Calculated properties

Task: estimate the r2SCAN shifted to the HSE06 gap result for C$_2$CsO$_2$ (C2/m).
Answer: long-wavelength refractive index 1.71, ε$_∞$ 2.94, n(589 nm) 1.76, long-wavelength birefringence 0.345, birefringence (λ = 589 nm) 0.398 and Abbe's number 20